Cu₃Ni₃Sn₂ intermetallic in Fmmm, #69 by DFT-LDA (remark: doubtful: the cell and its end members may not have kept one structure) => Ni₃Sn–Cu₃Sn mixing energy (Pm3̄m endmembers as reference) 6.995 meV/atom
CuNi₂Sn intermetallic in P4/mmm, #123 by vdW-DF2 (remark: doubtful: the cell and its end members may not have kept one structure) => Ni₃Sn–Cu₃Sn mixing energy (Pm3̄m endmembers as reference) 0.761 meV/atom
Cu₅NiSn₂ intermetallic in I4/mmm, #139 by hybrid DFT (HSE06) (remark: doubtful) => Ni₃Sn–Cu₃Sn mixing energy (Pm3̄m endmembers as reference) -12.93 meV/atom